First-principles data

NaLi3Fe4Mo4O20 (Cm, monoclinic)
functional: r2SCAN+U
bulk modulus B0: 64 GPa

PdCd (P4/mmm)
functional: r2SCAN+rVV10
bulk modulus B0: 137 GPa